At the PBEsol level, GeSi6C in Amm2 (ε_[001] = +0.75%, uniaxial) shows a DOS within ~0.2 eV of E_F of 0.127 states/eV per atom, a strain energy per atom of 0.278 meV per atom and an applied uniaxial stress (σ > 0 for tension) of 0.815 GPa.
At the rMS-RPBEl level, UPSe in P4/nmm (uniaxial ε_[001] = +2.4%, ε_⊥ = 0) shows a DOS within ~0.2 eV of E_F of 1.811 states/eV per atom, a near-E_F spin polarization of 84.73 % and a maximum spin magnetic moment on a single atom of 2.140 μB. In experiments on unstrained UPSe (ZrSiS type, P4/nmm), the ordered moment is 1.4 μB (for U).
At the SG4 level, Ba2CaAu in Pmmn shows a DOS within ~0.2 eV of E_F of 1.176 states/eV per atom.
According to LDA, VMnPd6 in P4/mmm (P = 10 GPa) has a DOS within ~0.2 eV of E_F of 0.654 states/eV per atom, a near-E_F spin polarization of 39.02 % and a maximum spin magnetic moment on a single atom of 3.736 μB.
According to BLYP, SrLaAu4Sn4 in P4mm (remark: doubtful: the k-mesh, or the interpolation on it, may be too coarse) has a DOS within ~0.2 eV of E_F of 0.433 states/eV per atom.
According to vdW-DF-cx+SOC, PuTe in Pm-3m has a DOS within ~0.2 eV of E_F of 2.102 states/eV per atom, a maximum spin magnetic moment on a single atom of 5.178 μB and a largest single-atom μ_orb (magnitude) of 2.272 μB.
At the r2SCAN level, Hg2SnS2Te in I4/mmm (at 3 GPa) shows a DOS within ~0.2 eV of E_F of 0.264 states/eV per atom.
At the AM05 level, Ta5VCr2 in I4/mmm shows a DOS within ~0.2 eV of E_F of 1.338 states/eV per atom.